[HSE06 (partly with r2SCAN force constants) + T-matrix] 4H-SiC, Pt_Si center, 4H polytype, hexagonal (h) Si site, charge +2 (remark: not checked against measurements; the defect's scattering is probably a little low; a charged defect's resonance can depend on the cell's size; from a small supercell, whose images affect the defect strongly): lowest resonant phonon-scattering frequency (sharp or broad, from the scattering phase shifts) = 3.3 THz
[rev-vdW-DF2] reaction Si2H6* → 2 SiH3* on Rh(211) precovered with 1.7 hfac per nm², 1.78 nm² cell, hfac: hexafluoroacetylacetonate (remark: this method missed its lab check on clean surfaces' barriers; the layer has a lower arrangement that the search missed; the layer rearranges into a higher form than its reference, and a lower one may exist; the search may have missed a lower arrangement of the layer; the path may rise further; only an estimate, as no saddle converged): energy of the transition state relative to the gas-phase reactant = -0.08 eV